DFT results

Compound	Space group	Method	Lattice parameter a [Å]	Lattice constant c [Å]	Crystal density [g/cm3]	Mean nearest-neighbor separation [Å]
PbSnPAs	R3m	rev-vdW-DF2	4.089	26.79	5.545	2.649